First-principles data

Formula  Space group  System  Method  Remark  Result
Zr2Cu3Si  R-3m  on the lattice of Zr2Rh3Si  PBEsol+SOC  doubtful: a missing or small moment may come from starting with too little spin, or none  DOS near EF (about ±0.2 eV) 1.419 states/eV per atom; highest spin magnetic moment among all atomic sites 0.003 μ_B
tetragonal YFe2P2  I4/mmm, No. 139  -  HSE06  -  DOS near EF (about ±0.2 eV) 0.235 states/eV per atom
trigonal LaZrCo2Si2  P-3m1, No. 164  under biaxial strain of -1% in the (0001) plane  OFR2  -  DOS near EF (about ±0.2 eV) 0.783 states/eV per atom
tetragonal Sc2TiGaC  P4/mmm, No. 123  -  PBEsol  -  DOS near EF (about ±0.2 eV) 0.467 states/eV per atom; G_Hill 98.88 GPa; E_Hill 234.2 GPa; C11 278.2 GPa; C12 30.62 GPa; C13 47.42 GPa
orthorhombic PtAu5  Cmmm, No. 65  -  BLYP  -  DOS near EF (about ±0.2 eV) 0.307 states/eV per atom
tetragonal MgAgCu2  I-4m2, No. 119  -  mTASK  -  DOS near EF (about ±0.2 eV) 0.260 states/eV per atom; average Fermi velocity 12.98 10⁵ m/s
TiPt2Se4Te2  P-3m1  -  r2SCAN  -  DOS near EF (about ±0.2 eV) 0.292 states/eV per atom; spin polarization near EF 62.59 %; highest spin magnetic moment among all atomic sites 0.255 μ_B
tetragonal MgPtPd2  P4/mmm, No. 123  under biaxial strain of +2% in the (001) plane  PBEsol  -  DOS near EF (about ±0.2 eV) 0.970 states/eV per atom; average Fermi velocity 3.674 10⁵ m/s; elastic strain energy 4.077 meV per atom; average in-plane stress (tensile positive) 2.243 GPa
rhombohedral Ca2RhPt3  R-3m, No. 166  [1-100]–[0001] shear strain: +2.25%  MS-B86bl  -  DOS near EF (about ±0.2 eV) 0.417 states/eV per atom; elastic strain energy 2.006 meV per atom; τ 1.548 GPa
tetragonal PbTe2  I4/mcm, No. 140  [110]–[001] shear strain: +2.25%  r2SCAN  -  DOS near EF (about ±0.2 eV) 0.057 states/eV per atom; elastic strain energy 1.039 meV per atom; τ 0.445 GPa
rhombohedral W2VMoC4  R3m, No. 160  same cell size and shape as Ti2VMoC4  PBEsol  -  DOS near EF (about ±0.2 eV) 0.530 states/eV per atom
monoclinic ordered Si0.5Ge0.375Sn0.125  Cm, No. 8  -  SCAN+rVV10  -  DOS near EF (about ±0.2 eV) 0.022 states/eV per atom